compound  space group  system  method  remark  result
ScNaF₄  P6̄  (112̄0) biaxial strain, ε∥ = +2%, ε⊥ = 0  r2SCAN  -  calculated direct band gap 6.502 eV
AgCrTe2  R3m  +2% biaxial strain in the (0001) plane  revPBE+U  -  net spin moment 0.75 Bohr magnetons per atom
AlB3N4  Pm  -  PBEsol  -  cell parameter a 4.442 Å; b-axis length 2.626 Å; unit-cell edge length c 5.193 Å; mass density 3.186 g cm⁻³; average nearest-neighbor distance ⟨dNN⟩ 1.542 Å; β (conventional cell) 96.59 deg
Sn₂NiCu₄Ag  R3m  -  PBEsol  -  average volume per atom 14.4 Å3/atom
Ti₂ZnCdO₆  R3  +1% equibiaxial strain in (0001)  PBEsol  -  cell parameter a 5.212 Å; unit-cell edge length c 14.09 Å; mass density 5.553 g cm⁻³; average nearest-neighbor distance ⟨dNN⟩ 1.935 Å; minimum first-shell distance around Zn 2.043 Å; longest Zn bond length in the first coordination shell 2.251 Å
Zn₃SeTe₂  Imm2  -  PBEsol  -  bulk modulus 55 GPa
Mn₃NCl₃  Pm3̄m  -  PBEsol  -  DOS within ~0.2 eV of EF 0.334 states/eV per atom; spin polarisation near the Fermi level 2.31 %; largest local magnetic moment (spin contribution) 4.035 Bohr magnetons
cubic LaAlO3  Pm-3m  -  PBE  -  arithmetic mean of the Voigt and Reuss shear moduli 129.3 GPa; Young's modulus (Voigt–Reuss–Hill average) 317.1 GPa; elastic stiffness coefficient c11 329.3 GPa; elastic stiffness coefficient c12 124.8 GPa; elastic stiffness coefficient c44 151.3 GPa
Ga₂In₂SSe₃  P3m1  -  HSE06@PBE  -  calculated direct band gap 1.026 eV
Ti  Im-3m  -  WC  -  D(EF) 2.039 states/eV per atom; mean Fermi velocity ⟨vF⟩ 3.157 10⁵ m/s
Ni₃Co₃Fe₂  P4̄m2  -0.5% equibiaxial strain in (001)  LDA  -  cell parameter a 3.445 Å; unit-cell edge length c 6.847 Å; mass density 9.495 g cm⁻³; average nearest-neighbor distance ⟨dNN⟩ 2.422 Å; minimum first-shell distance around Co 2.421 Å; longest Co bond length in the first coordination shell 2.436 Å
ordered In₀.₅Ga₀.₅As  P1  -  PBE  -  heat of formation -0.28 eV per atom
In₄Te₂SeS  P3m1  strained +6.75% in shear between [0001] and [11̄00]  PBE+D3(BJ)  -  elastic strain energy 2.993 meV/atom; shearing stress (τ) 0.119 GPa
Pb4SSe2Te  R3m  +1% biaxial strain in the (0001) plane, other dimensions held  PBE  doubtful  orientationally averaged effective hole mass (harmonic average) 0.150 mₑ
ordered Si₀.₂₅Ge₁.₇₅Mo  Pm  -  PBEsol  -  average volume per atom 15.2 Å3/atom
ordered PbGe₀.₂₅Sn₀.₇₅  P2  -  PBEsol  -  average volume per atom 36.0 Å3/atom
ordered W₀.₅Mo₀.₅O₃  P4mm  -  r2SCAN  without LO-TO splitting  maximum zone-center phonon frequency (no LO-TO splitting) 1031 cm-1
WZrNbN₃  I4mm  -  PBE  -  heat of formation -0.80 eV per atom
NbBiI₈  C2/m  -  PET-OMat-S+D3(BJ) (machine-learned potential)  -  bulk modulus 13 GPa
Mn₂Nb Laves phase  -  -  PBEsol  -  net spin moment 0.22 Bohr magnetons per atom
V₂TaSi₃C₆  P3m1  -  r2SCAN  doubtful: it includes the strain energy of another functional's geometry  heat of formation -0.15 eV per atom
TiSiC₂  P3m1  +2% equibiaxial strain in (0001)  r2SCAN  -  average volume per atom 12.1 Å3/atom
ordered Pd₂Ge₀.₅Si₀.₅  Pmmn  at 2 gigapascals  r2SCAN  -  longest Pd bond length in the first coordination shell 2.889 Å; (V − V0)/V0 -1.192 %
ScLuSi₂O₇  C2  -  SevenNet-0+D3(BJ) (machine-learned potential)  without LO-TO splitting  maximum zone-center phonon frequency (no LO-TO splitting) 1081 cm-1
Sn2Si3C5  P3m1  -  optB88-vdW  -  CBM effective mass 0.39 mₑ
Zn₂Pb₂S₃Se  P3m1  -  PBEsol  -  average volume per atom 26.3 Å3/atom
AgCd  Pm3̄m  -  PET-MAD-S 1.6 (machine-learned potential)  -  bulk modulus 75 GPa
SnSSe  P6₃mc  -  optB88-vdW  -  DOS within ~0.2 eV of EF 0.450 states/eV per atom
CuAuF₂  R3m  at 1.5 gigapascals  PBE  -  average volume per atom 13.7 Å3/atom
CdHgSeTe  Pmm2  +3.6% shear strain between [001] and [010]  HSE06  doubtful: the step to a band edge, which was taken from another method's bands, may not hold here  calculated band gap Eg 0.19 eV
ordered CaCl₀.₄Br₁.₆  P4/n  -  PBEsol  -  wavenumber of the lowest-lying optical phonon at the Brillouin zone centre (negative if imaginary) 36.75 cm-1; average ε∞ 3.842; directionally averaged long-wavelength refractive index 1.960; extraordinary minus ordinary refractive index -0.028
ordered Ge₀.₅Si₂.₅N₄  I4̄  +1.5% axial strain along [110] at fixed cross-section  HSE06@PBE  -  calculated band gap Eg 5.11 eV